| compound | symmetry | system | functional | result | expt. |
|---|---|---|---|---|---|
| Mg$_4$BaSrSb$_4$ | P2/m, No. 10 | - | PBEsol | softest optical mode frequency at q = 0 (negative if unstable) 64.95 1/cm | - |
| Cd$_2$MgO$_3$ | P$\bar{3}$m1, No. 164 | - | MACE-MPA-0 (machine-learned potential) | softest optical mode frequency at q = 0 (negative if unstable) 88.63 1/cm | - |
| AlGa$_2$PAs$_2$ | P3m1, No. 156 | - | PBEsol | softest optical mode frequency at q = 0 (negative if unstable) 56.78 1/cm | - |
| Ca2CuAsO4 | P4/mmm | - | PBE | softest optical mode frequency at q = 0 (negative if unstable) -236.4 1/cm | - |
| Al4PSb2As | Pmm2 | - | r2SCAN | softest optical mode frequency at q = 0 (negative if unstable) 67.29 1/cm | - |
| Cs2PbSnI6 | P4/mmm | - | PBE | softest optical mode frequency at q = 0 (negative if unstable) -36.63 1/cm | - |
| CuPt-ordered In$_2$PAs | R3m, No. 160 | -0.5% uniaxial strain along [0001] | GFN1-xTB (tight binding) | softest optical mode frequency at q = 0 (negative if unstable) 27.79 1/cm | - |
| CdHgSe$_2$ | P3m1, No. 156 | - | PBE+D3 | softest optical mode frequency at q = 0 (negative if unstable) 20.75 1/cm | - |
| HfZrSi$_2$ | P2$_1$/m, No. 11 | - | PET-OMat-S (machine-learned potential) | softest optical mode frequency at q = 0 (negative if unstable) 114.7 1/cm | - |
| Zr$_6$HfCN$_6$ | Cm, No. 8 | - | PET-MAD-S 1.6 (machine-learned potential) | softest optical mode frequency at q = 0 (negative if unstable) 124.7 1/cm | - |
| Ta$_4$GeC$_3$ | P$\bar{4}$3m, No. 215 | +0.5% uniaxial strain along [001] | PET-OMAD-S (machine-learned potential) | softest optical mode frequency at q = 0 (negative if unstable) 62.90 1/cm | - |
| NaYZr2O6 | Pmm2 | - | SevenNet-l3i5 (machine-learned potential) | softest optical mode frequency at q = 0 (negative if unstable) 29.63 1/cm | - |
| hexagonal GaInO3 | P63/mmc | - | r2SCAN | softest optical mode frequency at q = 0 (negative if unstable) 86.70 1/cm; mean clamped-ion dielectric constant 4.093; polarization-averaged long-wavelength refractive index 2.023 | - |
| In2Ga2SbAs3 | Pm | - | PET-OMat-S (machine-learned potential) | softest optical mode frequency at q = 0 (negative if unstable) 39.08 1/cm | - |
| B2 CoFe | Pm-3m | +1% biaxial strain in the (001) plane | MEAM (force field) | softest optical mode frequency at q = 0 (negative if unstable) 281.3 1/cm | - |
| cassiterite (SnO$_2$) | - | +2.25% shear strain between [100] and [001] | rigid-ion Morse (force field) | softest optical mode frequency at q = 0 (negative if unstable) 171.0 1/cm | - |
| PbCs$_2$F$_6$ | Fm$\bar{3}$m, No. 225 | - | PBE+D3 | softest optical mode frequency at q = 0 (negative if unstable) 59.16 1/cm | - |
| TiSrO$_3$ | Amm2, No. 38 | +2% biaxial strain in the (010) plane, other dimensions held | PBE | softest optical mode frequency at q = 0 (negative if unstable) -149.2 1/cm; mean clamped-ion dielectric constant 5.662; polarization-averaged long-wavelength refractive index 2.380 | unstrained TiSrO3 (Pm-3m): electronic permittivity 6.1 (refractive index squared), refractive index 2.417 (at 580 nm) |
| InLaMgO$_4$ | I4mm, No. 107 | - | SevenNet-0 (machine-learned potential) | softest optical mode frequency at q = 0 (negative if unstable) -178.2 1/cm | - |
| NaPSeTe | P3m1, No. 156 | - | PET-OMAD-S+D3(BJ) (machine-learned potential) | softest optical mode frequency at q = 0 (negative if unstable) -74.87 1/cm | - |
| Sn$_3$STe$_2$ | P$\bar{3}$m1, No. 164 | -2% uniaxial strain along [0001] | PBE | softest optical mode frequency at q = 0 (negative if unstable) -66.81 1/cm | - |
| Rh$_3$Ge | Pm$\bar{3}$m, No. 221 | - | LDA | softest optical mode frequency at q = 0 (negative if unstable) 118.0 1/cm | - |
| ZrSiC$_2$ | P3m1, No. 156 | - | PBE | softest optical mode frequency at q = 0 (negative if unstable) 31.37 1/cm | - |
| MgCd3Sn4O8 | P3m1 | - | CHGNet 0.3.0 (machine-learned potential) | softest optical mode frequency at q = 0 (negative if unstable) -135.4 1/cm | - |
| AlInN$_2$ | R$\bar{3}$m, No. 166 | +1% biaxial strain in the (0001) plane | PBEsol | softest optical mode frequency at q = 0 (negative if unstable) 181.7 1/cm; mean clamped-ion dielectric constant 7.477 | - |
| ZrTe$_2$ | - | nanosheet, +1% uniaxial strain along a shortest lattice vector, other dimensions held | CHGNet 0.3.0 (machine-learned potential) | softest optical mode frequency at q = 0 (negative if unstable) 68.22 1/cm | - |
| Sn$_2$STe | P4/mmm, No. 123 | at 1 GPa | MACE-MPA-0 (machine-learned potential) | softest optical mode frequency at q = 0 (negative if unstable) -114.6 1/cm | - |
| CoTaGe$_2$Si$_2$ | R3m, No. 160 | - | MACE-MPA-0 (machine-learned potential) | softest optical mode frequency at q = 0 (negative if unstable) 94.42 1/cm | - |
| Al$_2$GaInP$_4$ | P3m1, No. 156 | +3% biaxial strain in the (0001) plane | LDA | softest optical mode frequency at q = 0 (negative if unstable) 54.20 1/cm | - |
| tetradymite-type Sb$_2$SeTe$_2$ | - | - | rev-vdW-DF2 | softest optical mode frequency at q = 0 (negative if unstable) 46.35 1/cm | - |
| HfZr2VO8 | Pmm2 | - | MACE-MPA-0 (machine-learned potential) | softest optical mode frequency at q = 0 (negative if unstable) -202.7 1/cm | - |
| layered NbLiO$_2$ | - | +2% biaxial strain in the (11-20) plane, other dimensions held | PBEsol | softest optical mode frequency at q = 0 (negative if unstable) 59.42 1/cm; mean clamped-ion dielectric constant 8.560; polarization-averaged long-wavelength refractive index 2.926 | - |